First-principles data

Formula	Space group	System	Method	Remark	Mean phonon-defect scattering rate τ⁻¹ at 0.5 THz from the mass perturbation VM alone [ns⁻¹]	Mean phonon-defect scattering rate τ⁻¹ at 1 THz from the mass perturbation VM alone [ns⁻¹]	Mean phonon-defect scattering rate τ⁻¹ at 1.5 THz from the mass perturbation VM alone [ns⁻¹]	Mean phonon-defect scattering rate τ⁻¹ at 2 THz from the mass perturbation VM alone [ns⁻¹]	Mean phonon-defect scattering rate τ⁻¹ at 3 THz from the mass perturbation VM alone [ns⁻¹]	Mean phonon-defect scattering rate τ⁻¹ at 4 THz from the mass perturbation VM alone [ns⁻¹]
GaInO4Zn	R3m	Ce_Zn defect, ordered model, q = +2, n_def = 1×10²⁰ cm⁻³, without phonon-carrier scattering	PBEsol (partly with r²SCAN force constants) + T-matrix and Boltzmann transport	the same calculation in r2SCAN missed its lab check on dopants that give free carriers; the real, disordered material conducts heat much less well	0.0080	0.16	1.3	11	47	32